Simulation summary

When an Ag atom occupying a Zn lattice site neighboring a S atom occupying an O lattice site in zinc monoxide (charge 0, spin 1/2, about C3v symmetry, nucleus: Zn with 3 O at 1.95 to 1.96 Å and 1 S at 2.27 Å, 3.78 Å from the atom with the most spin, mean of 3 alike) is calculated with PBEsol on HSE06 geometries (remark: the isotropic part lacks core polarization), the isotropic ⁶⁷Zn hyperfine coupling a is -2.05 MHz and the axial ⁶⁷Zn hyperfine coupling b (A∥ = a + 2b) is -0.94 MHz.